Computed values

formula; space group; case; functional; remark; result
reaction Ir(MeCp)(cod)* → Ir(cod)* + (MeCp)* on Ir(211) precovered with 5.5 H per nm²; -; 1.82 nm² cell, cod: 1,5-cyclooctadiene; harmonic transition-state theory on optB88-vdW//rev-vdW-DF2; "the same calculation in rev-vdW-DF2 missed its lab check on clean surfaces' barriers; an adsorbate's ring lies on the surface, and has nearly left its metal; may be too fast, as any rise to the separated fragments isn't counted"; "decadic logarithm of the forward rate coefficient in s⁻¹ at 200 °C 12.1; decadic logarithm of the forward rate coefficient in s⁻¹ at 300 °C 12.2; decadic logarithm of the forward rate coefficient in s⁻¹ at 400 °C 12.2"
MoC; P-6m2; Re migration by the vacancy mechanism, on Mo's site, paired with a vacancy of Mo, rich limits set by the pure elements or spontaneous vacancies, ignoring other compounds; RPBE on r2SCAN geometries; "the same calculation in r2SCAN missed its lab check; a structure wasn't relaxed in its final electronic state; diffusion in real samples may be far faster"; "Ea for diffusion, equilibrium cv, Mo-rich 8.68 eV; Ea for diffusion, equilibrium cv, C-rich 8.31 eV"
amorphous In-Ga-Zn-O (In:Ga:Zn = 2:1:1); -; "In atom (with a share of the trapped electrons; neighbours O at 2.12, 2.12, 2.22 and 2.51 Å; nearest metal In at 2.89 Å; 4.39 Å from the defect) at interstitial H (charge -1; as a hydroxyl; nearest metals Zn at 2.6 Å, In at 2.7 Å, In at 3.0 Å, In at 3.1 Å and In at 3.1 Å)"; HSE06 on r2SCAN geometries; "such values missed their lab check, which had only other elements; a learned potential made the glass; metals trap two of the electrons, and in HSE06 such forms are almost never as stable as charge +1; includes a lasting rearrangement of the glass"; "nuclear quadrupole interaction constant C_Q(¹¹⁵In) -263 MHz; η (EFG) 0.83"
amorphous In-Ga-Zn-O (In:Ga:Zn = 1:3:2); -; "Zn atom (bonded to 4 O; 3.59 Å from the defect) at an O vacancy with one H 3.6 Å away (charge -1; as H on metal; the missing O was bonded to 1 Ga and 3 Zn; the metals nearest to the vacant site are Zn at 1.2 Å, Ga at 1.6 Å, Zn at 2.4 Å, Ga at 3.0 Å and Ga at 3.5 Å)"; DFT-r2SCAN; "not checked against measurements; a learned potential made the glass; metals trap two of the electrons, and in HSE06 such forms are almost never as stable as charge +1; without the cell's charged background, about 0.2 eV higher per unit of positive charge; with the core hole its sign may differ"; "Zn 1s binding energy shift in the initial-state approximation, relative to the Zn mean in the pristine film -0.55 eV; ΔEB(Zn 1s, initial state) with respect to the same site in the defect-free cell -0.42 eV"
clean Ru(0001) surface; -; "surface Ru atom (bonded to 9 Ru, and to Pt of the adsorbate; level with the adsorbate-free surface's top heavy atom; one of 3 alike) beside intact adsorbed Pt(MeCp)Me3, coverage 0.99 per nm²"; RPBE ΔSCF on r2SCAN+rVV10 geometries; "its lab check passed, but had no case like this; partly dissociated, with a bond stretched by over 18%; at best metastable, as a reacted form is lower"; "Ru 3d5/2 BE (vs. EF, one-point calibration to experiment) 279.72 eV; Ru 3d5/2 chemical shift referenced to the substrate's own Ru 3d5/2 line -0.28 eV"
H-passivated Ge(110), one H per top Ge, with 17.7 nm⁻² O added by adsorption; -; reaction 1/2 O2(g) → O(surface), 1.36 nm² cell; RPBE//r2SCAN+rVV10; "r2SCAN+rVV10 missed its lab check on metals; a rebuilt layer, which a real surface needn't reach"; "cumulative average reaction energy up to this coverage, starting from zero -2.21 eV; average ΔE of reaction over the coverage range from 8.8 per nm² to the present coverage -2.01 eV"
cation-deficient rocksalt ZnO with 4.17% Hf and 4.17% compensating vacancies on the cation sublattice; -; stress-free, one quasi-random Zn44Hf2O48 cell; DFT (LDA); the same calculation in r2SCAN+rVV10 missed its lab check; E − Ewz 126.2 meV per formula unit
RuO2; P42/mnm; Cl trapped at a vacancy of Ru, Cl next to 1 O, including the vacancy's formation, Cl taken from Cl2 gas, removed Ru referred to the pure element; DFT-r2SCAN; "not checked against measurements; run without spin, though r2SCAN would give the crystal moments"; "solution energy without ZPE correction 5.74 eV; zero-point-corrected energy of solution ΔE_sol 5.78 eV"
wurtzite aluminum nitride; P6_3mc, No. 186; Zn on the Al site, charge 0, spin 1/2, about C3v symmetry, nucleus: Al with 4 N at 1.85 to 1.91 Å, 3.76 Å from the atom with the most spin, mean of 6 alike; r2SCAN on HSE06 geometries; the isotropic part lacks core polarization; "isotropic hyperfine parameter a for ²⁷Al -2.65 MHz; axial part b of the aluminum-27 hyperfine interaction (A∥ = A_iso + 2b) 0.26 MHz"
bare rutile SnO2(110); -; reaction Sn* + 4 CF3COOH(g) → Sn vacancy holding 4 H + Sn(CF3COO)4(g) at a top Sn atom (originally bonded to 5 O), 1.29 nm² cell; r2SCAN+rVV10; "this method missed its lab check on which materials etch; sensitive to the slab's thickness"; overall reaction energy per atom removed -1.97 eV
amorphous In-Ga-Zn-O (In:Ga:Zn = 1:1:4); -; "O atom (bonded to 1 In and 3 Zn; 3.87 Å from the defect) at interstitial H (charge -1; as a hydroxyl; nearest metals Zn at 2.5 Å, In at 2.6 Å, Zn at 2.9 Å, In at 2.9 Å and Zn at 3.4 Å)"; DFT-r2SCAN; "not checked against measurements; a learned potential made the glass; metals trap two of the electrons, and in HSE06 such forms are almost never as stable as charge +1; includes a lasting rearrangement of the glass; without the cell's charged background, about 0.2 eV higher per unit of positive charge; with the core hole its sign may differ"; "O 1s binding energy shift in the initial-state approximation, relative to the O mean in the pristine film -0.03 eV; ΔEB(O 1s, initial state) with respect to the same site in the defect-free cell -0.23 eV"
α-cristobalite SiO2(101) with 4.9 single silanols per nm²; -; "band of the Si-O stretch of OH bonded to Si (mixed with the bend of CH bonded to two C and Hf; the lower in wavenumber of 2 such; 2 modes per cell) at the reacting site after the step O-H* + HfCp(NMe2)3 → O-Hf(C5H5)(NMe2)2* + HNMe2, 1.6 nm² cell"; r2SCAN+rVV10; "such values missed their lab check in r2SCAN+rVV10; the product may have lower forms"; intensity-weighted centroid of the harmonic frequencies 910 cm⁻¹
I adsorbed on clean Nb(110), coverage 13.0 nm⁻²; -; 0.92 nm² cell; rev-vdW-DF2//r2SCAN+rVV10; "a rebuilt layer, which a real surface needn't reach; r2SCAN+rVV10 missed its lab check on level shifts"; "electronic work function 4.95 eV; change in surface work function compared with the surface before modification 0.23 eV"
a-In-Zn-O (cation ratio In:Zn = 1:2); -; "O atom (bonded to 1 In and 3 Zn; 3.11 Å from the defect) at an O vacancy (charge 0; the missing O was bonded to 2 In and 2 Zn; nearest metals In at 1.8 Å, Zn at 1.8 Å, Zn at 2.5 Å, In at 2.7 Å and Zn at 3.1 Å)"; HSE06 on r2SCAN geometries; "such values missed their lab check; a learned potential made the glass"; C_Q(¹⁷O) -3.30 MHz
a-In-Ga-O (cation ratio In:Ga = 3:1); -; In atom (bonded to 5 O at 2.05 to 2.22 Å), defect-free, quenched sample 8; LAK on r2SCAN geometries; "such values missed their lab check, which had only other elements; a learned potential made the glass"; nuclear quadrupole interaction constant C_Q(¹¹⁵In) -198 MHz
beta-Si3N4; P63/m; Mg on Si's site next to Si on N's site, on the N site with 3 Si neighbours at a mean 1.73 Å, net spin 1 μB at charge +2 and 0 μB at charge +1, in a metastable form at charge +2; DFT-HSE06; such barriers missed their lab check, and real ones can be far lower; "Marcus-theory energy barrier to electron capture, initial charge +2 2.08 eV; ΔEb for hole capture, q = +1 (classical, from potential energy curves along the configuration coordinate) 0.04 eV; Marcus-theory energy barrier to hole capture, initial charge +1 0.02 eV"